Calculated properties

Q: What does LDA give for polar orthorhombic (Pca21) Hf$_{0.5}$Zr$_{0.5}$O$_{2}$ with La on 6.25% of the cation sites and P on 6.25% of the cation sites (no applied stress, one quasirandom Hf$_{14}$Zr$_{14}$La$_{2}$P$_{2}$O$_{64}$ supercell, single-domain homogeneous reversal by way of the T phase (P4_2/nmc)) (remark: not checked against measurements; the polar phase is strongly distorted; a more distorted form of the stress-free polar phase is lower)?
A: The energy of the reversed state relative to the start, with the dopants left in place is -7.6 meV per formula unit and the spontaneous polarization (half the charge switched along c) is 36.3 μC/cm².

Q: What does r²SCAN give for polar orthorhombic (Pca21) Hf$_{0.5}$Zr$_{0.5}$O$_{2}$ with Zn on 3.12% of the cation sites and W on 3.12% of the cation sites (zero stress, single Hf$_{15}$Zr$_{15}$ZnWO$_{64}$ SQS cell, homogeneous polarization switching with polar and spacer layers interchanged) (remark: not checked against measurements)?
A: The energy of the reversed state relative to the start, with the dopants left in place is -0.7 meV per formula unit and the spontaneous polarization (half the charge switched along c) is 50.2 μC/cm².

Task: estimate the LDA result for polar orthorhombic (Pca21) HfO$_{2}$ with Mg on 6.25% of the cation sites and Nb on 12.5% of the cation sites (zero stress, single Hf$_{26}$Nb$_{4}$Mg$_{2}$O$_{64}$ SQS cell, homogeneous polarization switching with polar and spacer layers interchanged) (remark: not checked against measurements).
Answer: energy of the reversed state relative to the start, with the dopants left in place 2.2 meV per formula unit and spontaneous polarization (half the charge switched along c) 56.7 μC/cm²

Q: What does r²SCAN give for Pca2₁ HfO$_{2}$ with 12.5% Gd on cation sites and 6.25% F on anion sites (zero stress, single Hf$_{28}$Gd$_{4}$O$_{60}$F$_{4}$ SQS cell, homogeneous polarization switching with polar and spacer layers interchanged) (remark: not checked against measurements)?
A: The energy of the reversed state relative to the start, with the dopants left in place is 69.8 meV per formula unit and the spontaneous polarization (half the charge switched along c) is 46.9 μC/cm².